crystal & symmetry & system & functional & remark & result & experiment \\
\hline
Ti$_4$AuTl$_3$ & P4/mmm & - & PBEsol & - & V/N 18.4 Å^3/atom & - \\
AgNaIn$_2$Te$_4$ & I$\bar{4}$2m & keeping the AgCuIn$_2$Te$_4$ lattice & r²SCAN & - & strong-absorption onset (α = 10 μm⁻¹) 1.892 eV; reflectance R at λ = 589 nm 26.56 %; RI at 589 nm 2.967; k (589 nm) 0.651; RI at 193 nm 1.721; k (193 nm) 2.212 & - \\
HgMg$_3$Se$_2$Te$_2$ & R3m & - & MACE-MPA-0 (machine-learned potential) & - & bulk modulus B$_0$ 38 GPa & - \\
SrTiO$_3$ & P4mm & - & PBEsol & - & length of lattice vector a 3.894 Å; lattice constant c 3.904 Å; D$_{calc}$ 5.147 g/cc; mean NN distance 2.082 Å; shortest distance between titanium and a neighbouring atom 1.896 Å & SrTiO3 (cubic, Pm-3m): density = 5.116 g/cm³ (single crystal, 293 K) \\
PbZn$_4$S$_5$ & I4/mmm & - & PBEsol & - & density of states within about 0.2 eV of the Fermi energy 0.123 states/eV per atom & - \\
C$_6$H$_8$O$_4$ & P1 & +1.2% (010) biaxial strain & HSE06+D3 & - & computed E$_g$^dir 5.018 eV; harmonic mean of the directional hole effective masses 4.842 m_0 & - \\
NbSn$_2$S$_2$Se$_4$ & P3m1 & -2.4% (0001) biaxial strain & r2SCAN+D3(BJ) & - & length of lattice vector a 3.517 Å; lattice constant c 19.29 Å; D$_{calc}$ 5.710 g/cc; mean NN distance 2.630 Å; smallest first-neighbour distance of selenium 2.679 Å; longest Se bond length in the first coordination shell 3.506 Å & - \\
Ge$_{10}$SiC & Cm & - & rMS-RPBEl & - & density of states within about 0.4 eV of the Fermi energy 0.088 states/eV per atom & - \\
IrAsTe & Pca21 & -2.25% uniaxial strain along [010] & r²SCAN & - & median energy of optical transitions 3.788 eV; E$_{strain}$ 9.776 meV/atom; uniaxial normal stress (compression negative) -7.053 GPa & - \\
Cu2Mn2TeO6 & C2/m & - & SOGGA & not the ground state & computed E$_{gap}$ 0.00 eV & - \\
Ba$_3$MnSb$_2$O$_6$ & P$\bar{3}$m1 & at p = 9 GPa & LDA & - & density of states within about 0.4 eV of the Fermi energy 0.185 states/eV per atom; spin polarization around the Fermi energy 22.52 %; highest spin moment of any atom 4.002 μ_B & - \\
Sb$_2$Ga$_2$Se$_3$Te$_3$ & P2/m & - & r2SCAN+D3(BJ) & - & density of states within about 0.2 eV of the Fermi energy 0.336 states/eV per atom & - \\